| formula | system | theory | transition-state interatomic distance of the Sb–Ge bond made in the reaction [Å] | transition-state interatomic distance of the H–Ge bond made in the reaction [Å] | transition-state interatomic distance of the Sb–H bond broken in the reaction [Å] | lower bound on the imaginary frequency of the transition state [cm-1] |
|---|---|---|---|---|---|---|
| Cl-terminated Ge(001)-(2×1) except at the reaction site | reaction SbH3(g) → SbH2* + H* (dissociative adsorption) at the two atoms of one dimer (bare Ge and bare Ge), 2.56 nm² cell | r2SCAN+rVV10 | 2.64 | 2.06 | 1.86 | 760 |